Computed values

crystal & case & method & remark & result \\
\hline
polar orthorhombic (Pca21) HfO2 with Sc on 6.25% of the cation sites and Nb on 6.25% of the cation sites & stress-free, one quasi-random Hf28Sc2Nb2O64 cell & DFT (PBEsol) & - & mean static relative permittivity at constant strain 23.4; static dielectric constant along the long a axis at fixed strain 20.9; low-frequency dielectric constant along [010], clamped cell 25.9; clamped static relative permittivity along the polar axis c 23.4 \\
gaseous Si(SiMe3)Cl2 & name: dichloro(trimethylsilyl)silicon & r2SCAN-D4//ωB97X-D3(BJ) & - & adiabatic ionisation potential (AIP) 6.83 eV \\
HCN(a) → CH(a) + N(a) on the Ir(111) surface with a preadsorbed carbon density of 3.9 atoms/nm² & 1.03 nm² cell & r2SCAN+rVV10//rev-vdW-DF2 & not checked against measurements; the search may have missed a lower arrangement of the layer & reaction energy E$_{rxn}$, non-interacting separate adsorbates -0.32 eV \\
Ge(100)-(2×1) with 0.5 ML SH and 0.5 ML H, one of each per dimer, every SH on the same side of the dimer row & reaction S-H* + MoO2Cl2 → S-MoO2Cl* + HCl (first ligand exchange), 1.28 nm² cell & RPBE//r2SCAN+rVV10 & not checked against measurements & E$_{ads}$ before reaction (negative = bound) 0.51 eV; net reaction energy including product desorption, from separated reactants to separated products 0.53 eV; reaction energy for the lowest-energy site found, between separated reactants and separated products 0.79 eV; reaction energy from separated reactants to adsorbed products, before desorption 0.89 eV; desorption energy of the gaseous product -0.37 eV \\